r²SCAN+rVV10 run on slab of hexagonal wurtzite AlN(0001) in contact on both sides with the (0001) surface of short-circuited ruthenium electrodes, 8 cation planes thick, hcp Ru strained to fit the film, abrupt single-domain model (remark: this method missed its lab check; sensitive to the k-mesh; includes any change in the interface's bonding) finished: change in electron barrier height on polarisation reversal (pointing away from the electrode minus towards it) = -0.15 eV, n-type Schottky barrier shift for P away from the electrode relative to P toward it, rescaled to a thick ferroelectric layer = -0.15 eV, effective screening length = -0.005 Å
PBEsol on r²SCAN+rVV10 geometries run on slab of hexagonal wurtzite Al₀.₆₇Sc₀.₃₃N(0001) in contact on both sides with the (0001) surface of short-circuited rhenium electrodes, 8 cation layers thick, ordered alloy with zigzag minority-cation chains, hcp Re strained to match the film, single domain, abrupt interfaces (remark: the same calculation in r2SCAN+rVV10 missed its lab check; includes any change in the interface's bonding) finished: change in electron barrier height on polarisation reversal (pointing away from the electrode minus towards it) = -0.12 eV
RPBE on r²SCAN+rVV10 geometries run on short-circuited Pt(111)/wurtzite Al₀.₆₇Sc₀.₃₃N(0001)/Pt(111) capacitor, 8 cation planes thick, ordered alloy with zigzag chains of the rarer cation, fcc Pt strained to fit the film, abrupt single-domain model, with 1/3 N added for each outermost cation at its top interface, at the top electrode (remark: the same calculation in r2SCAN+rVV10 missed its lab check; includes any change in the interface's bonding) finished: change in electron barrier height on polarisation reversal (pointing away from the electrode minus towards it) = 0.08 eV
r²SCAN+rVV10 run on short-circuited Cr(110)/wurtzite GaN(0001)/Cr(110) capacitor, 8 cation planes thick, bcc Cr strained to fit the film, single domain (remark: this method missed its lab check; an interface reacted; sensitive to spin; carriers spilled into the film in r2SCAN+rVV10, so barriers and fields reflect a pinned band edge, not the interface; includes any change in the interface's bonding) finished: change in electron barrier height on polarisation reversal (pointing away from the electrode minus towards it) = -1.53 eV, n-type Schottky barrier shift for P away from the electrode relative to P toward it, rescaled to a thick ferroelectric layer = -1.44 eV, effective screening length = -0.048 Å
r²SCAN+rVV10 run on IrAl(110)/FE-HfO₂(001) (Pca2_1)/IrAl(110) junction at zero bias (short circuit), thickness 8 cation planes, CsCl-structured IrAl strained in plane to the ferroelectric, atomically sharp interfaces, monodomain, polarization with respect to the cubic fluorite phase (remark: this method missed its lab check; sensitive to the k-mesh; includes any change in the interface's bonding) finished: change in electron barrier height on polarisation reversal (pointing away from the electrode minus towards it) = 0.01 eV, n-type Schottky barrier shift for P away from the electrode relative to P toward it, rescaled to a thick ferroelectric layer = 0.01 eV, effective screening length = 0.001 Å
LDA on r²SCAN+rVV10 geometries run on zero-bias junction of w-Al₀.₇₅Y₀.₂₅N(0001) with Si-terminated NiSi₂(111) on both sides, 8 cation planes thick, ordered alloy with zigzag chains of the rarer cation, fluorite-type NiSi2 strained to fit the film, abrupt single-domain model (remark: the same calculation in r2SCAN+rVV10 missed its lab check; includes any change in the interface's bonding) finished: change in electron barrier height on polarisation reversal (pointing away from the electrode minus towards it) = 0.32 eV
r²SCAN+rVV10 run on tetragonal (P4mm) BaTiO₃(001) sandwiched between RuO₂-terminated SrRuO₃(001) electrodes under short-circuit conditions, 17 cation planes with BaO outermost, SrRuO₃ (Pm-3m perovskite) strained to the film's in-plane cell, sharp-interface monodomain model (remark: this method missed its lab check; sensitive to spin; includes any change in the interface's bonding) finished: change in electron barrier height on polarisation reversal (pointing away from the electrode minus towards it) = 0.76 eV, n-type Schottky barrier shift for P away from the electrode relative to P toward it, rescaled to a thick ferroelectric layer = 1.31 eV, effective screening length = 0.168 Å
RPBE on r²SCAN+rVV10 geometries run on short-circuited NbN(111)/Pca2_1-Hf₀.₅Zr₀.₅O₂(001)/NbN(111) heterostructure with each electrode terminated by its Nb plane, d = 8 cation planes, ordered cation sublattice, B1-phase NbN strained to be commensurate with the film, one domain, abrupt junctions, P referred to the cubic fluorite parent phase (remark: the same calculation in r2SCAN+rVV10 missed its lab check; an electrode reconstructed; a band edge may be pinned at the Fermi level; includes any change in the interface's bonding) finished: change in electron barrier height on polarisation reversal (pointing away from the electrode minus towards it) = 0.55 eV
RPBE on r²SCAN+rVV10 geometries run on a shorted capacitor of polar (Pca21) ZrO2 (111) between N-ended MoN(0001) electrodes, 6 cation planes thick, NiAs-type MoN strained to fit the film, abrupt single-domain model, polarization counted from cubic fluorite (remark: the same calculation in r2SCAN+rVV10 missed its lab check; an electrode reconstructed; includes any change in the interface's bonding) finished: change in electron barrier height on polarisation reversal (pointing away from the electrode minus towards it) = 0.26 eV
LDA on r²SCAN+rVV10 geometries run on ferroelectric Pca2_1 Hf₀.₅Zr₀.₅O₂(001) film sandwiched between Mo(110) electrodes under short-circuit conditions, 8 cation planes thick, ordered alloy, bcc Mo strained to fit the film, abrupt single-domain model, polarization counted from cubic fluorite, with 1/2 O removed and 1/2 N added for each outermost cation at its top interface, at the top electrode (remark: the same calculation in r2SCAN+rVV10 missed its lab check; includes any change in the interface's bonding) finished: change in electron barrier height on polarisation reversal (pointing away from the electrode minus towards it) = 0.14 eV
r²SCAN+rVV10 run on ferroelectric Pca2_1 Hf₀.₅Zr₀.₅O₂(001) film sandwiched between Zr(0001) electrodes under short-circuit conditions, d = 8 cation planes, ordered cation sublattice, hcp Zr strained to be commensurate with the film, one domain, abrupt junctions, P referred to the cubic fluorite parent phase (remark: this method missed its lab check; the electrode is strained by up to 6.6%; an electrode reconstructed; includes any change in the interface's bonding) finished: change in electron barrier height on polarisation reversal (pointing away from the electrode minus towards it) = -0.45 eV, n-type Schottky barrier shift for P away from the electrode relative to P toward it, rescaled to a thick ferroelectric layer = -0.39 eV, effective screening length = -0.032 Å
r²SCAN+rVV10 run on a shorted capacitor of wurtzite Zn0.67Mg0.33O (0001) between Ir(111) electrodes, 8 cation planes thick, ordered alloy with zigzag chains of the rarer cation, fcc Ir strained to fit the film, abrupt single-domain model (remark: this method missed its lab check; a band edge is near the Fermi level in r2SCAN+rVV10, so carriers may spill into the film; includes any change in the interface's bonding) finished: change in electron barrier height on polarisation reversal (pointing away from the electrode minus towards it) = -0.92 eV, n-type Schottky barrier shift for P away from the electrode relative to P toward it, rescaled to a thick ferroelectric layer = -0.88 eV, effective screening length = -0.047 Å